DFT results

compound  space group  case  theory  average DOS within approximately ±0.2 eV of the Fermi level [states/eV per atom]
In5Cu(1 0 0) surface  I4/mcm, #140  7.0 Å thick layer  PBEsol  0.555
TcRb2Br2I4(1 1 0) surface  C2/m, #12  12.3 Å thick layer  HISS  0.409
Y3Rh2NiIn3  P-62m  (10-10) surface, 19.3 Å film  PBEsol  0.651
Pd3V2(0 0 1) surface  Cmcm, #63  4.3 Å thick layer  r2SCAN  1.110
TiNb2Zn6  P6/mmm  (10-10) surface, 18.9 Å film  r2SCAN  0.631
CoMn3V2Si2  R3m, #160  -  r2SCAN+rVV10  0.166
AlNi3Ta2(10-10) surface  P63/mmc, #194  8.4 Å thick layer  LDA  1.378
Pd8Nb  -  thin film exposing the (100) face, roughly 8 Å in thickness, corresponding to a {110} face of the cubic parent  PBEsol  1.103